First-principles data

crystal & symmetry & theory & net magnetic moment [μB/atom] \\
\hline
RbLiTe & #129 & GGA-PBE & 0.00 \\
Th$_7$B$_2$C$_3$ & #10 & r²SCAN & 0.00 \\
SrGeN$_2$ & #64 & r²SCAN & 0.00 \\
Be$_7$Se$_2$Br$_{10}$ & #1 & GGA-PBE & 0.00 \\
Ca3La2Ge3 & P63/mcm & r²SCAN & 0.00 \\
Pb$_3$Re$_2$O$_8$F$_4$ & #5 & r2SCAN+rVV10 & 0.00 \\
ZrCd & P4/nmm & r²SCAN & 0.00 \\
LiSb(BO$_3$)$_2$ & #176 & GGA-PBEsol & 0.00 \\